Simulation summary

r²SCAN gives MnInAlS4 (I-4) a lowest optical vibration of 92 cm⁻¹.
r²SCAN+rVV10 gives BiIn₂Te₄ (I4/m) a lowest optical vibration of -19 cm⁻¹.
r²SCAN predicts that Be₃Gd₂O₁₂W₂ (I4₁/acd) has a lowest optical vibration of 57 cm⁻¹.
r²SCAN+rVV10 predicts that BaSr2V2O8 (R-3m) has a lowest optical vibration of -91 cm⁻¹ and a highest vibration at Γ, with the longitudinal shift of 932 cm⁻¹.